First-principles data

## MoScGe in I4/mmm
DFT (r2SCAN) results
formation energy: -0.57 eV per atom

## CdBi8Ca8K7Cl48 in P-3
DFT (r2SCAN) results
density: 2.93 g/cm³
energy above competing phases: 25 meV/atom
cohesive energy: 3.35 eV/atom

## SnZrCu2 in P63/mmc, interstitial silicon atom
DFT (r2SCAN) results
remark: with the framework broken
binding energy of one added Si atom: -1.88 eV

## calcium tellurite in Pmmn
HSE06+D3 results
theoretical band gap: 4.12 eV